Calculated properties

BaF6V in R-3m, In on the vanadium site (In_V), 25% In-doped / AM05 / total spin moment ms of the cell 2 μB / largest atomic spin magnetic moment 0.644 μB
α-AgGaO2 in R-3m, Cr substituting for Ga, 25% Cr / r²SCAN+SOC / total spin moment ms of the cell 2.999 μB / largest atomic spin magnetic moment 2.872 μB / highest atom-resolved orbital moment mL in absolute value 0.023 μB
chalcopyrite AlCuSe2 in I-42d, Sn on the Se site (Sn_Se), 1 of 16 replaced / optB88-vdW (remark: doubtful) / total spin moment ms of the cell 0.220 μB / largest atomic spin magnetic moment 0.085 μB
GeSi10Sn in Pmm2, In on the Sn site (In_Sn), 1 of 4 replaced / HSE06 (remark: doubtful) / total spin moment ms of the cell 0.000 μB / largest atomic spin magnetic moment 0.000 μB
Cu5MgO8 in I-4m2, Au on the Cu site (Au_Cu) (4-fold site), 1 of 10 replaced / HSE06 (remark: not the ground state; doubtful: the cells may be in different spin or electronic states, so their differences needn't come from the stated change) / total spin moment ms of the cell 16 μB
Ba3HfO9Ti2 in P-3m1, neutral Ti vacancy (V_Ti), periodic cell with 30 atoms / r2SCAN / total spin moment ms of the cell 4 μB / largest atomic spin magnetic moment 0.669 μB
AlBBaF2O3 in P6_3/m, neutral B vacancy (V_B), periodic cell with 48 atoms / r²SCAN+rVV10 / total spin moment ms of the cell 3 μB / largest atomic spin magnetic moment 0.853 μB
AsNaSSe in Cc, neutral As vacancy (V_As), periodic cell with 32 atoms / r²SCAN+D3(BJ)-ATM / total spin moment ms of the cell 1 μB / largest atomic spin magnetic moment 0.261 μB